bare, unpassivated (101) surface of the anatase polymorph of TiO₂, Cl atom (bonded to Si, and to Ti of the surface; one of 2 alike) of intact adsorbed SiH2Cl2, surface concentration Γ = 0.86 nm⁻²; PBEsol ΔSCF on r2SCAN+rVV10 geometries (remark: its lab check passed, but had no case like this; at best metastable, as a reacted form is lower); Cl 2p3/2 BE (vs. E_vac of the adsorbate-free surface, one-point calibration to experiment): 205.93 eV
(111)-oriented bixbyite In₂O₃ with a bare surface, Cl atom (in Cl3Hf; bonded to Hf) of reacted HfCl4 (split into Cl3Hf (on In and O) and Cl (on In)), surface concentration Γ = 0.56 nm⁻²; r2SCAN ΔSCF on r2SCAN+rVV10 geometries (remark: its lab check passed, but had no case like this; other products may be lower); Cl 2p3/2 BE (vs. E_vac of the adsorbate-free surface, one-point calibration to experiment): 203.65 eV
bare Cu(111), Cl atom (bonded to 3 Cu of the surface) of the adsorbed product of the step TaCl5 → TaCl4* + Cl*, coverage 1.14 per nm²; PBEsol ΔSCF on r2SCAN+rVV10 geometries (remark: its lab check passed, but had no case like this; the product may have lower forms); Cl 2p3/2 core-level binding energy relative to EF (calibrated against one experimental peak): 198.37 eV
pristine NiSi(010) in the Pnma setting with b as the smallest lattice parameter, Cl atom (bonded to Si, and to Ni of the surface) of intact adsorbed SiCl2, surface concentration Γ = 0.89 nm⁻²; RPBE ΔSCF on r2SCAN+rVV10 geometries (remark: its lab check passed, but had no case like this; the thin slab distorts; the surface is metastable, as it has a lower form; at best metastable, as a reacted form is lower); Cl 2p3/2 core-level binding energy relative to EF (calibrated against one experimental peak): 199.22 eV
hydroxylated wurtzite ZnO(101̄0) slab with surface densities of 3.0 terminal OH, 3.0 bridging OH and 3.0 H₂O per nm², Cl atom (in ClMoO2; bonded to Mo) of reacted MoO2Cl2 (split into ClHMoO3 (with OH from the slab, with no bond to the surface) and Cl (on Zn)), surface concentration Γ = 0.75 nm⁻²; PBEsol ΔSCF on r2SCAN+rVV10 geometries (remark: its lab check passed, but had no case like this; other products may be lower); Cl 2p3/2 BE (vs. E_vac of the adsorbate-free surface, one-point calibration to experiment): 204.41 eV
GaN(101̄0) (clean surface), Cl atom (in AlCl2; bonded to Al) of reacted AlCl3 (split into AlCl2 (on Ga and N) and Cl (on Ga)), surface concentration Γ = 1.01 nm⁻²; PBEsol ΔSCF on r2SCAN+rVV10 geometries (remark: its lab check passed, but had no case like this; other products may be lower); Cl 2p3/2 BE (vs. E_vac of the adsorbate-free surface, one-point calibration to experiment): 204.40 eV
HfO₂ (amorphous, 6.7 surface F per nm²), Cl atom (in Cl5Si2; bonded to Si; one of 4 alike) of reacted Si2Cl6 (split into Cl5FSi2 (with F from the slab, on Hf) and Cl (on Hf)), surface concentration Γ = 0.84 nm⁻²; r2SCAN ΔSCF on r2SCAN+rVV10 geometries (remark: its lab check passed, but had no case like this; one small patch, and a learned potential made the glass; the surface is metastable, as it has a lower form; other products may be lower); Cl 2p3/2 BE (vs. E_vac of the adsorbate-free surface, one-point calibration to experiment): 206.17 eV
clean (0001) surface of β-Si₃N₄, Cl atom (bonded to Si of the surface) of reacted SiHCl3 (split into Cl2HSi (on N and Si) and Cl (on Si)), surface concentration Γ = 0.67 nm⁻²; PBEsol ΔSCF on r2SCAN+rVV10 geometries (remark: its lab check passed, but had no case like this; the surface is metastable, as it has a lower form; other products may be lower); Cl 2p3/2 BE (vs. E_vac of the adsorbate-free surface, one-point calibration to experiment): 205.07 eV
clean c-TaN(100) with a distorted structure, Cl atom (bonded to Mo, and to Ta of the surface; Cl-Mo 2.44 Å, Cl-surface Ta 2.41 Å; one of 2 alike) of intact adsorbed MoCl5, surface concentration Γ = 0.65 nm⁻²; PBEsol ΔSCF on r2SCAN+rVV10 geometries (remark: its lab check passed, but had no case like this; the thin slab distorts; the surface is metastable, as it has a lower form; may be in another magnetic state; the slab is probably too thin, so it may be 0.4 eV off); Cl 2p3/2 core-level binding energy relative to EF (calibrated against one experimental peak): 199.29 eV
Si₄O₅N₂-on-silicon system with (001) substrate orientation, added Cl atom (bonded to 1 Si at 2.07 Å; 4.3 Å into the amorphous Si4O5N2 from the interface) at a Si dangling bond (backed by two N and one O) with added Cl (charge 0; 4.2 Å into the amorphous Si4O5N2 from the interface) in a stack; r2SCAN ΔSCF on HSE06 geometries (remark: atoms' shifts narrowly missed their lab check; one small model of the interface); Cl 2p3/2 peak position in binding energy (zero at the Si VBM, one-point experimental calibration): 199.17 eV
bare (0001) surface of α-Al₂O₃, Cl atom (bonded to Al of the surface; one of 2 alike) of reacted WOCl4 (split into Cl2OW (on Al and O) and 2 × Cl (on Al)), surface concentration Γ = 0.73 nm⁻²; HSE06 ΔSCF on r2SCAN+rVV10 geometries (remark: its lab check passed, but had no case like this; other products may be lower); Cl 2p3/2 BE (vs. E_vac of the adsorbate-free surface, one-point calibration to experiment): 202.95 eV
half-monolayer (2×1) phase of O in triply coordinated sites on Mo(110), Cl atom (bonded to W; Cl-W 2.29 Å) of intact adsorbed WCl5, surface concentration Γ = 0.89 nm⁻²; RPBE ΔSCF on r2SCAN+rVV10 geometries (remark: its lab check passed, but had no case like this; partly dissociated, with a bond stretched by over 18%; at best metastable, as a reacted form is lower; may include a change of magnetic state); Cl 2p3/2 core-level binding energy relative to EF (calibrated against one experimental peak): 198.01 eV
bare CoSi₂(111) slab whose topmost trilayer is Si–Co–Si, Cl atom (bonded to P; one of 3 alike) of intact adsorbed PCl3, surface concentration Γ = 0.91 nm⁻²; RPBE ΔSCF on r2SCAN+rVV10 geometries (remark: its lab check passed, but had no case like this; at best metastable, as a reacted form is lower); Cl 2p3/2 core-level binding energy relative to EF (calibrated against one experimental peak): 199.00 eV
bare Rh(111), Cl atom (bonded to W, and to 2 Rh of the surface; one of 2 alike) of intact adsorbed WCl5, coverage 1.01 per nm²; PBEsol ΔSCF on r2SCAN+rVV10 geometries (remark: its lab check passed, but had no case like this; includes a rearrangement of the slab; may be in another magnetic state; at best metastable, as a reacted form is lower); Cl 2p3/2 core-level binding energy relative to EF (calibrated against one experimental peak): 198.80 eV
clean Si(111)-(2×2) adatom–rest-atom surface, Cl atom (bonded to Si of the surface) of reacted ZrCl4 (split into Cl3Zr (on Si) and Cl (on Si)), surface concentration Γ = 0.65 nm⁻²; HSE06 ΔSCF on r2SCAN+rVV10 geometries (remark: its lab check passed, but had no case like this; the real surface's full reconstruction is left out; other products may be lower); Cl 2p3/2 BE (vs. E_vac of the adsorbate-free surface, one-point calibration to experiment): 203.85 eV
adsorbate-free Ni (111) facet, Cl atom (bonded to 3 Ni of the surface) of the adsorbed product of the step MoCl5 → MoCl4* + Cl*, surface concentration Γ = 1.20 nm⁻²; r2SCAN ΔSCF on r2SCAN+rVV10 geometries (remark: its lab check passed, but had no case like this; the product may have lower forms); Cl 2p3/2 core-level binding energy relative to EF (calibrated against one experimental peak): 198.53 eV